Simulation summary

When CsGdMgTe3 [Cmcm] is calculated with r²SCAN+rVV10, the formation energy is -1.45 eV/atom.